Simulation summary

SbHBrCl6 [P1] was studied in r²SCAN+rVV10, where its minimum hydrogen–chlorine bond distance d_min equals 1.31 angstrom, its minimum antimony–chlorine bond distance d_min equals 2.36 angstrom and its minimum bromine–chlorine bond distance d_min equals 2.38 angstrom.
Within DFT (r2SCAN), NaSbS2O8 [C2/m] is found to have a number of 5s electrons per antimony atom in filled states of 1.9, an antimony 5s band centre (filled states only, valence band top at zero) of -6.29 eV, a number of 5p electrons per antimony atom in filled states of 1.2, an antimony 5p band centre (filled states only, valence band top at zero) of -6.14 eV, a number of 3p electrons per sulfur atom in filled states of 1.2 and a sulfur 3p band centre (filled states only, valence band top at zero) of -6.87 eV.
Within DFT (r2SCAN), ZnAuSr [Pnma] is found to have an unsigned quadrupole coupling constant (QCC) of Zn of 8.73 MHz and a frequency of the uppermost Zn NQR line of 2.61 MHz.
C14H10Cl4FeO2S7 [P-1] was studied in r²SCAN+rVV10, where its number of 3d electrons per iron atom in filled states equals 6.0, its iron 3d band centre (filled states only, valence band top at zero) equals -5.01 eV, its number of 1s electrons per hydrogen atom in filled states equals 0.7, its hydrogen 1s band centre (filled states only, valence band top at zero) equals -5.89 eV, its number of 2p electrons per carbon atom in filled states equals 2.6 and its carbon 2p band centre (filled states only, valence band top at zero) equals -5.96 eV.
Within DFT (r2SCAN), ordered FeTe0.5Se1.5 [Pm] is found to have a heat of formation of -0.2 eV per atom.
Within DFT (r2SCAN), Sn7Fe3 [Im-3m] is found to have a V/N of 21 Å^3/atom.
C12H16Cl2N4Ni [P2_1/c] was studied in r²SCAN+rVV10 shifted to the HSE06 gap, where its absorption threshold for vertical transitions at α = 1 μm⁻¹ equals 4.64 eV, its calculated absorption onset relative to the band gap equals 0.31 eV, its absorption threshold for vertical transitions at α = 10 μm⁻¹ equals 4.97 eV, its optical absorption coefficient for vertical transitions at a wavelength of 589 nm equals 0.00 per μm and its ideal solar cell efficiency for a 0.5 μm thick absorber with direct absorption only equals 0.0 %.
Bi3Y4Te [I4/mmm] was studied in r²SCAN+rVV10, where its ρλ along the worst axis equals 34.5 ×10⁻¹⁶ Ω m².
Within DFT (r2SCAN), FeRuP [P4/nmm] is found to have a perceptual lightness L* of 81, an a* of -2, a yellowness (b*) of 1 and a CIE 1976 a,b chroma of 2.
RhAlCa2O6 [C2/m] was studied in DFT (r2SCAN), where its number of 3p electrons per aluminum atom in filled states equals 0.6, its occupied Al 3p band centre relative to EF equals -4.95 eV, its number of 4d electrons per rhodium atom in filled states equals 6.7, its occupied Rh 4d band centre relative to EF equals -4.37 eV, its number of 2p electrons per oxygen atom in filled states equals 5.1 and its occupied O 2p band centre relative to EF equals -3.13 eV.
Within DFT (r2SCAN), FeZr2P2 [C2/m] is found to have an average Bader charge of Zr of 1.66 e, an average Bader charge of Fe of -0.24 e and an average Bader charge of P of -1.54 e.
Within r²SCAN+rVV10, ZrCuRbSe3 [P2_1/m] is found to have a heat of formation of -1.3 eV per atom.
Within r²SCAN+rVV10, C12H14N2OS [P-1] is found to have a minimum hydrogen–nitrogen bond distance d_min of 1.03 angstrom, a minimum carbon–hydrogen bond distance d_min of 1.09 angstrom, a minimum carbon–oxygen bond distance d_min of 1.23 angstrom, a minimum carbon–nitrogen bond distance d_min of 1.28 angstrom, a closest C–C contact distance of 1.39 angstrom and a minimum carbon–sulfur bond distance d_min of 1.76 angstrom.
Within r²SCAN+rVV10, BiCuSrSb [P4/nmm] is found to have a number of 3d electrons per copper atom in filled states of 9.8, an occupied Cu 3d band centre relative to EF of -3.10 eV, a number of 6s electrons per bismuth atom in filled states of 1.8, an occupied Bi 6s band centre relative to EF of -10.55 eV, a number of 6p electrons per bismuth atom in filled states of 3.6 and an occupied Bi 6p band centre relative to EF of -2.10 eV.
MoNb2Ta4 [P-1] was studied in DFT (r2SCAN), where its elastic tensor component C45 equals -2.1 GPa, its elastic tensor component C46 equals 8.2 GPa and its elastic tensor component C56 equals -0.2 GPa.
Ti3Dy2Si4 [P4_12_12] was studied in DFT (r2SCAN), where its average Bader charge of Dy equals 1.42 e, its average Bader charge of Ti equals 1.21 e and its average Bader charge of Si equals -1.62 e.
AlZn2Mg [P4/mmm] was studied in DFT (r2SCAN), where its minimum magnesium–zinc bond distance d_min equals 2.82 angstrom and its minimum zinc–aluminum bond distance d_min equals 2.82 angstrom.
Within r²SCAN+rVV10, MgO6H12I8 [P-1] is found to have a V/N of 19 Å^3/atom.
CoZnLa2O6 [R-3] was studied in r²SCAN+U, where its m* of holes parallel to the (001) plane equals 1.9 m_e and its hole effective mass along c equals 1.2 m_e.
Ga2InMg8 [C2/m] was studied in DFT (r2SCAN), where its number of 4p electrons per gallium atom in filled states equals 3.9 and its occupied Ga 4p band centre relative to EF equals -2.53 eV.
TlCeNiSe3 [P21/m] was studied in r²SCAN+rVV10, where its net magnetic moment μ equals 0.0 μ_B/atom.
CaAl2Si2O7(OH)2·H2O [Cmcm] was studied in DFT (r2SCAN), where its rate of change of the band gap with pressure equals 53.2 meV/GPa, its calculated bandgap volume deformation potential αV equals -6.93 eV, its calculated change in the smallest direct energy gap per unit volumetric strain equals -6.93 eV and its hydrostatic bulk modulus equals 130 GPa.
Within DFT (r2SCAN), La2Cu3Ga [Fmmm] is found to have an EFG tensor eigenvalue Vzz for Ga of 3.87 ×10²¹ V/m², a ηQ(Ga) of 0.37, an unsigned quadrupole coupling constant (QCC) of Ga of 16.0 MHz and a frequency of the uppermost Ga NQR line of 8.18 MHz.
Fe2OF3 [Amm2] was studied in r²SCAN+U shifted to the HSE06 gap, where its long-wavelength refractive index equals 1.81, its optical dielectric constant equals 3.26, its refractive index at 589 nm equals 1.88, its optical anisotropy Δn in the long-wavelength limit equals 0.208, its double refraction for 589 nm light equals 0.273 and its absorption threshold for vertical transitions at α = 1 μm⁻¹ equals 3.22 eV.